DFT results

compound & system & functional & remark & result \\
\hline
S + S system (two neutral atoms in free space) & lowest electronic state found, relative to the separate atoms & scalar-relativistic MP2 & not checked against measurements & interaction energy at a separation of 0.45 Å 872.4 eV; interaction energy at a separation of 0.5 Å 646.2 eV; interaction energy at a separation of 0.6 Å 380.4 eV; interaction energy at a separation of 0.7 Å 241.8 eV; interaction energy at a separation of 0.8 Å 162.0 eV; interaction energy at a separation of 0.9 Å 108.1 eV \\
two-atom system of uncharged Ti and Re in free space & lowest electronic state found, relative to the separate atoms & scalar-relativistic Hartree-Fock & not checked against measurements & interaction energy at a separation of 0.3 Å 9252.1 eV; interaction energy at a separation of 0.35 Å 6181.1 eV; interaction energy at a separation of 0.4 Å 4224.5 eV; interaction energy at a separation of 0.45 Å 2953.1 eV; interaction energy at a separation of 0.5 Å 2117.5 eV; interaction energy at a separation of 0.6 Å 1161.0 eV \\
an isolated pair of neutral Al and Te atoms & lowest electronic state found, relative to the separate atoms & scalar-relativistic r²SCAN & not checked against measurements & interaction energy at a separation of 0.5 Å 1277.6 eV; interaction energy at a separation of 0.6 Å 754.5 eV; interaction energy at a separation of 0.7 Å 466.4 eV; interaction energy at a separation of 0.8 Å 285.9 eV; interaction energy at a separation of 0.9 Å 177.9 eV; interaction energy at a separation of 1 Å 114.2 eV \\
an isolated pair of neutral Na and Au atoms & lowest electronic state found, relative to the separate atoms & scalar-relativistic CCSD(T) & not checked against measurements & interaction energy at a separation of 2 Å -0.907 eV; interaction energy at a separation of 2.2 Å -1.999 eV \\
two-atom system of uncharged Ag and W in free space & lowest electronic state found, relative to the separate atoms & scalar-relativistic Hartree-Fock & not checked against measurements; lacks spin-orbit coupling, which matters here & interaction energy at a separation of 1.8 Å 9.902 eV; interaction energy at a separation of 2 Å 4.691 eV; interaction energy at a separation of 2.2 Å 1.959 eV; interaction energy at a separation of 2.4 Å 0.648 eV \\
two-atom system of uncharged Mg and Hg in free space & lowest electronic state found, relative to the separate atoms & scalar-relativistic PBE0 & not checked against measurements & interaction energy at a separation of 1.2 Å 53.98 eV; interaction energy at a separation of 1.3 Å 36.27 eV; interaction energy at a separation of 1.4 Å 24.85 eV; interaction energy at a separation of 1.5 Å 17.22 eV; interaction energy at a separation of 1.6 Å 12.05 eV; interaction energy at a separation of 1.8 Å 6.006 eV \\
two-atom system of uncharged Ru and Bi in free space & lowest electronic state found, relative to the separate atoms & scalar-relativistic Hartree-Fock & not checked against measurements & interaction energy at a separation of 0.9 Å 496.4 eV; interaction energy at a separation of 1 Å 318.1 eV; interaction energy at a separation of 1.1 Å 209.1 eV \\
two-atom system of uncharged Pd and Hg in free space & lowest electronic state found, relative to the separate atoms & scalar-relativistic MP2 & not checked against measurements & interaction energy at a separation of 0.9 Å 470.4 eV; interaction energy at a separation of 1 Å 299.3 eV; interaction energy at a separation of 1.1 Å 194.0 eV; interaction energy at a separation of 1.2 Å 127.2 eV; interaction energy at a separation of 1.3 Å 83.06 eV; interaction energy at a separation of 1.4 Å 53.95 eV \\
two-atom system of uncharged B and I in free space & lowest electronic state found, relative to the separate atoms & scalar-relativistic LDA & not checked against measurements & interaction energy at a separation of 1.1 Å 36.84 eV; interaction energy at a separation of 1.2 Å 22.64 eV; interaction energy at a separation of 1.3 Å 12.92 eV; interaction energy at a separation of 1.4 Å 6.388 eV; interaction energy at a separation of 1.5 Å 2.074 eV; interaction energy at a separation of 1.6 Å -0.722 eV \\
two-atom system of uncharged Sr and Pd in free space & lowest electronic state found, relative to the separate atoms & scalar-relativistic r²SCAN & not checked against measurements & interaction energy at a separation of 0.7 Å 864.9 eV; interaction energy at a separation of 0.8 Å 524.9 eV; interaction energy at a separation of 0.9 Å 315.3 eV; interaction energy at a separation of 1 Å 191.1 eV; interaction energy at a separation of 1.1 Å 117.7 eV; interaction energy at a separation of 1.2 Å 73.28 eV \\
two-atom system of uncharged O and Nb in free space & lowest electronic state found, relative to the separate atoms & scalar-relativistic MP2 & not checked against measurements & interaction energy at a separation of 0.3 Å 2623.0 eV; interaction energy at a separation of 0.35 Å 1781.2 eV; interaction energy at a separation of 0.4 Å 1253.0 eV; interaction energy at a separation of 0.45 Å 909.8 eV; interaction energy at a separation of 0.5 Å 676.7 eV; interaction energy at a separation of 0.6 Å 384.9 eV \\
two-atom system of uncharged Si and V in free space & lowest electronic state found, relative to the separate atoms & scalar-relativistic CCSD(T) & not checked against measurements & interaction energy at a separation of 0.45 Å 938.7 eV; interaction energy at a separation of 0.5 Å 697.6 eV; interaction energy at a separation of 0.6 Å 415.8 eV; interaction energy at a separation of 0.7 Å 266.9 eV; interaction energy at a separation of 0.8 Å 173.7 eV; interaction energy at a separation of 0.9 Å 108.6 eV \\
two-atom system of uncharged S and Ir in free space & lowest electronic state found, relative to the separate atoms & scalar-relativistic LDA & not checked against measurements & interaction energy at a separation of 0.3 Å 7205.8 eV; interaction energy at a separation of 0.35 Å 4828.2 eV; interaction energy at a separation of 0.4 Å 3343.7 eV; interaction energy at a separation of 0.45 Å 2360.6 eV; interaction energy at a separation of 0.5 Å 1698.4 eV; interaction energy at a separation of 0.6 Å 936.6 eV \\
W + W system (two neutral atoms in free space) & lowest electronic state found, relative to the separate atoms & scalar-relativistic Hartree-Fock & not checked against measurements; lacks spin-orbit coupling, which matters here & interaction energy at a separation of 1.8 Å 5.563 eV; interaction energy at a separation of 2 Å 2.446 eV \\
an isolated pair of neutral Sc and Mn atoms & lowest electronic state found, relative to the separate atoms & scalar-relativistic LDA & not checked against measurements & interaction energy at a separation of 0.2 Å 9866.8 eV; interaction energy at a separation of 0.25 Å 6126.7 eV; interaction energy at a separation of 0.3 Å 3942.6 eV; interaction energy at a separation of 0.35 Å 2633.7 eV; interaction energy at a separation of 0.4 Å 1833.1 eV; interaction energy at a separation of 0.45 Å 1327.1 eV \\
two-atom system of uncharged S and Co in free space & lowest electronic state found, relative to the separate atoms & scalar-relativistic Hartree-Fock & not checked against measurements & interaction energy at a separation of 0.2 Å 8247.1 eV; interaction energy at a separation of 0.25 Å 5191.9 eV; interaction energy at a separation of 0.3 Å 3393.0 eV; interaction energy at a separation of 0.35 Å 2298.3 eV; interaction energy at a separation of 0.4 Å 1597.4 eV; interaction energy at a separation of 0.45 Å 1140.8 eV \\